Calculated properties

With r²SCAN+rVV10, we obtain for a t-Hf$_{0.5}$Zr$_{0.5}$O$_2$ (100) slab in vacuum (P42/nmc, 12 cation layers) (indexed on a 3.6 × 3.6 × 5.2 Å cell, Hf and Zr in alternate planes, bare) (remark: not checked against measurements; it may have no barrier to the lower form; only metastable; the k-mesh can miss a band edge) an E$_{vac}$ − E$_{VBM}$ at the surface with the higher E$_{vac}$ of 6.13 eV, an IP (surface with the lower vacuum level) of 5.30 eV, a χ (face with higher E$_{vac}$) of 2.73 eV, a lower-vacuum-level-side electron affinity of 1.89 eV and a theoretical band gap E$_g$ (counting any surface states) of 3.40 eV.

With r²SCAN+rVV10, we obtain for a free-standing (111) film of 5 cation layers cut from non-polar orthorhombic (Pbcn) HfO2 (indexed on a 4.9 × 5.7 × 5.2 Å cell, at +1.5% biaxial strain, bare) (remark: the same calculation in HSE06 missed its lab check; the k-mesh can miss a band edge) a bulk-referenced ionization potential (average of the two surfaces) of 7.74 eV.

With HSE06 on r²SCAN+rVV10 geometries, we obtain for a vacuum-separated ZrO$_2$ (010) slab containing 6 cation layers and constructed from the monoclinic structure (space group P21/c) (at -3% biaxial strain, bare) (remark: this method missed its lab check; the k-mesh can miss a band edge) a bulk-referenced ionization potential (average of the two surfaces) of 9.05 eV.

Calculations on a free-standing rutile (P42/mnm) TiO$_2$(001) slab with 9 cation layers (bare) with r²SCAN+rVV10 (remark: not checked against measurements; the k-mesh can miss a band edge) yield an ionisation energy (mean of both faces) of 6.10 eV, an EA (average of both surfaces) of 3.96 eV and a theoretical band gap E$_g$ (counting any surface states) of 2.15 eV.

Calculations on a vacuum-separated HfO$_2$ ($\bar{1}$11) slab containing 6 cation layers and constructed from the monoclinic structure (space group P21/c) (bare, doped with 1 Ca for Hf and 1 O vacancy per 44 Å² cell, dopants in the middle layers) with r²SCAN+rVV10 (remark: not checked against measurements; the k-mesh can miss a band edge) yield an E$_{vac}$ − E$_{VBM}$ at the surface with the higher E$_{vac}$ of 6.85 eV, an IP (surface with the lower vacuum level) of 6.69 eV, a χ (face with higher E$_{vac}$) of 3.38 eV, a lower-vacuum-level-side electron affinity of 3.22 eV and a theoretical band gap E$_g$ (counting any surface states) of 3.47 eV.

With r²SCAN+rVV10, we obtain for an isolated ZnO(10$\bar{1}$0) slab of 6 cation planes built from the P6_3mc wurtzite phase (2×1 cell, with 3 HF taken up on each face per 34 Å² cell) (remark: the same calculation in HSE06 missed its lab check; sensitive to the arrangement of H; the k-mesh can miss a band edge) a bulk-referenced ionization potential (average of the two surfaces) of 6.41 eV.

Calculations on a free-standing (0001) film of 6 cation layers cut from layered hexagonal (P63/mmc) GaN (indexed on a 3.3 × 3.3 × 4.7 Å cell, bare) with one-shot HSE06 on r²SCAN+rVV10 orbitals and geometries (remark: this method missed its lab check; the k-mesh can miss a band edge) yield a bulk-referenced ionization potential (average of the two surfaces) of 5.46 eV.

Calculations on a free-standing (101) film of 6 cation layers cut from tetragonal (P42/nmc) Hf0.5Zr0.5O2 (indexed on a 3.6 × 3.6 × 5.2 Å cell, Hf and Zr in alternate planes, bare, doped with 1 Sr for Hf and 1 O vacancy per 45 Å² cell, dopants in the outermost cation layer) with r²SCAN+rVV10 (remark: not checked against measurements; the doped film is only metastable; the k-mesh can miss a band edge) yield an IP (surface near the dopants) of 6.35 eV, an IP (far surface) of 6.64 eV, an E$_{vac}$ − E$_{CBM}$ at the surface near the dopants of 2.48 eV, an E$_{EA}$ at the face opposite the dopant side of 2.77 eV and a theoretical band gap E$_g$ (counting any surface states) of 3.87 eV.